DFT results

compound, space group, functional, remark, formation energy [eV/atom]
NiRu₃Cu₈, P-3m1, DFT-PBEsol, -, 0.15
Mg₂ZnO₃, Immm, DFT-PBEsol, -, -2.31
CsKAsF₆, P3m1, MS-PBEl, -, -2.32
Ca2Cu2BiAs, P-6m2, DFT-PBEsol, -, -0.61
LiH₂PO₃S, Cm, DFT-PBEsol, -, -1.52
Rb₂AcBiS₄, P2/m, LDA+SOC, doubtful: it includes the strain energy of another functional's geometry, -1.39
Ca₂La₄Pd₃Pt₃, I4/mmm, hybrid DFT (HSE06), -, -0.99
Fr₂AgAsCl₆, Fm-3m, PBEsol+SOC, -, -1.23